First-principles data

With r²SCAN, we obtain for Hg2AgK3F9 (P-3m1, #164) a Fermi-level density of states g(EF) in the presence of SOC of 0.13 per eV per atom. Calculations on PtNiNbTa (P4mm, #99) with r²SCAN yield a Fermi-level density of states g(EF) in the presence of SOC of 0.51 per eV per atom and a cohesive energy including spin-orbit coupling of 6.32 eV atom⁻¹. Calculations on Ba3Au (Pnma) with r²SCAN yield a Fermi-level density of states g(EF) in the presence of SOC of 0.86 per eV per atom. With r²SCAN, we obtain for Ru5Ta2TiB2 (P4/mbm, #127) a Fermi-level density of states g(EF) in the presence of SOC of 0.22 per eV per atom and a cohesive energy including spin-orbit coupling of 6.92 eV atom⁻¹. With r²SCAN, we obtain for GaZn4Au3 (P4/mmm, #123) a Fermi-level density of states g(EF) in the presence of SOC of 0.26 per eV per atom. Calculations on KPtSn3 (I4mm) with r²SCAN yield a Fermi-level density of states g(EF) in the presence of SOC of 0.44 per eV per atom. With r²SCAN, we obtain for Au11Sr3 (Immm, #71) a Fermi-level density of states g(EF) in the presence of SOC of 0.25 per eV per atom. Calculations on WTi (P21/m, #11) with r²SCAN yield a Fermi-level density of states g(EF) in the presence of SOC of 0.95 per eV per atom and a cohesive energy including spin-orbit coupling of 6.12 eV atom⁻¹.